First-principles data

Task: estimate the GGA-PBEsol result for the (010) facet of orthorhombic ordered Hf₁.₅Ti₀.₅N (space group Amm2) (3.7 Å film).
Answer: surface energy 2.52 J/m²

Task: estimate the GGA-PBE result for the (001) surface of InGaAlN3 (space group P21) (9.8 Å film) (remark: doubtful: it includes the strain energy of another functional's geometry).
Answer: surface energy 2.05 J/m²

Task: estimate the r²SCAN result for the (111) surface of L12 Ni3Fe (space group Pm-3m) (8.1 Å film) (remark: doubtful: it includes the strain energy of another functional's geometry).
Answer: surface energy 2.26 J/m²

Q: What does GGA-PBE give for the (0001) facet of t-Te (9.9 Å film)?
A: The surface energy is 0.32 J/m².

Task: estimate the DFT-LDA result for the (0001) facet of β-MoSi₂ (8.8 Å film) (remark: doubtful: it includes the strain energy of another functional's geometry).
Answer: surface energy 2.42 J/m²

Q: What does GGA-PBEsol give for the (100) surface of NbTa (space group Cmmm) (6.5 Å film)?
A: The surface energy is 2.93 J/m².

Task: estimate the GGA-PBE result for the (110) surface of RuNiSi2 (space group P4/mmm) (8.2 Å film) (remark: doubtful: it includes the strain energy of another functional's geometry).
Answer: surface energy 0.95 J/m²

Task: estimate the Tersoff (force field) result for the (110) facet of beta-GaN (9.7 Å film).
Answer: surface energy 2.04 J/m²

Q: What does r²SCAN give for the (110) facet of tetragonal CNNbZr (space group P4/mmm) (9.0 Å film) (remark: doubtful: it includes the strain energy of another functional's geometry)?
A: The surface energy is 1.44 J/m².

Experiment gives Ag (Fm-3m) a mean surface energy of 1.14 J/m².
Q: What does SevenNet-0 (machine-learned potential) give for the (0001) surface of 4H-Ag (space group P63/mmc) (4.8 Å film)?
A: The surface energy is 0.77 J/m².

Q: What does GGA-PBEsol give for the (101) facet of tetragonal GaTe₂Tl (space group I4/mcm) (5.3 Å film)?
A: The surface energy is 0.19 J/m².

Q: What does GGA-PBE give for the (100) surface of RuCoSi2 (space group P21) (13.8 Å film)?
A: The surface energy is 2.34 J/m².

Task: estimate the MACE-MPA-0 (machine-learned potential) result for the (0001) facet of hexagonal AuMg₃ (space group P6₃/mmc) (12.8 Å film).
Answer: surface energy 0.79 J/m²

Q: What does PET-OMat-S+D3(BJ) (machine-learned potential) give for the (010) facet of orthorhombic AsLaTe (space group Pnma) (6.2 Å film)?
A: The surface energy is 1.21 J/m².

Task: estimate the GGA-PBEsol result for the (10-10) surface of CoNi2Si6 (space group P-3m1) (13.0 Å film).
Answer: surface energy 1.82 J/m²

In experiments on Al2O3 (phase not stated), the mean surface energy is 0.905 J/m² (face).
Task: estimate the MACE-MPA-0 (machine-learned potential) result for the (100) facet of theta-Al₂O₃ (5.8 Å film).
Answer: surface energy 0.58 J/m²

Task: estimate the GGA-PBE result for the (001) facet of tetragonal Pd₂Pt (space group I4/mmm) (5.9 Å film).
Answer: surface energy 1.57 J/m²

Q: What does PET-OMat-S (machine-learned potential) give for the (110) surface of RuRhAl2 (space group P4/mmm) (6.3 Å film)?
A: The surface energy is 2.05 J/m².

Task: estimate the DFT-LDA result for the (100) surface of Co2GeSi (space group P21) (4.5 Å film) (remark: doubtful: it includes the strain energy of another functional's geometry).
Answer: surface energy 1.86 J/m²

As measured, Cu (Fm-3m) has a mean surface energy of 1.65 J/m² (solid-vapour).
Task: estimate the SevenNet-l3i5 (machine-learned potential) result for the (111) facet of fcc Cu (8.3 Å film).
Answer: surface energy 1.37 J/m²

Q: What does r²SCAN give for the (010) facet of monoclinic As₃GaIn₂ (space group Cc) (12.6 Å film) (remark: doubtful: it includes the strain energy of another functional's geometry)?
A: The surface energy is 0.61 J/m².

Q: What does GGA-PBEsol give for the (100) facet of orthorhombic ordered Cs₀.₅Rb₀.₅O (space group Imm2) (10.5 Å film)?
A: The surface energy is 0.39 J/m².

Q: What does r²SCAN give for the (11-20) surface of CdZnO2 (space group P3m1) (10.1 Å film)?
A: The surface energy is 0.81 J/m².

Q: What does GGA-PBEsol give for the (11-20) facet of rhombohedral B₂NP (space group R3m) (4.3 Å film)?
A: The surface energy is 1.13 J/m².

Q: What does GGA-PBE give for the (11-20) facet of trigonal AsGa₃PSb (space group P3m1) (4.1 Å film) (remark: doubtful: it includes the strain energy of another functional's geometry)?
A: The surface energy is 0.39 J/m².

Task: estimate the vdW-DF2 result for the (10-10) facet of hexagonal HfN (space group P6₃/mmc) (5.5 Å film) (remark: doubtful: it includes the strain energy of another functional's geometry).
Answer: surface energy 1.66 J/m²

Q: What does TPSS give for the (100) facet of tetragonal BiCuOSe (space group P4/nmm) (5.8 Å film) (remark: doubtful: it includes the strain energy of another functional's geometry)?
A: The surface energy is 0.55 J/m².

Q: What does PET-OMAD-S (machine-learned potential) give for the (100) facet of monoclinic ordered W₀.₄Mo₀.₆ (space group C2/m) (19.4 Å film)?
A: The surface energy is 3.22 J/m².

Task: estimate the PET-OMat-S (machine-learned potential) result for the (001) facet of orthorhombic Hf₂N₃Nb (space group Immm) (19.0 Å film).
Answer: surface energy 2.27 J/m²

Q: What does DFT-LDA give for the (010) facet of orthorhombic LiSbSr (space group Pnma) (9.5 Å film)?
A: The surface energy is 0.77 J/m².

Task: estimate the r²SCAN result for the (0001) facet of hexagonal Cd₃Sc (space group P6₃/mmc) (7.2 Å film).
Answer: surface energy 0.89 J/m²

Q: What does Stillinger-Weber (force field) give for the (010) facet of orthorhombic ordered CdS₀.₅Se₀.₅ (space group Pmc2₁) (21.9 Å film)?
A: The surface energy is 0.70 J/m².